{"formula": "Sn_Ga defect near the interface between amorphous Al2O3 and the amorphous InGa3Zn2O8 beneath it", "case": "2.2 Å into the amorphous InGa3Zn2O8 from interface 1, at a site bonded to 4 O", "xc": "TASK", "remark": "one site in one model; shallow levels aren't counted", "charge state stable throughout the band gap of amorphous InGa3Zn2O8 [e]": 1}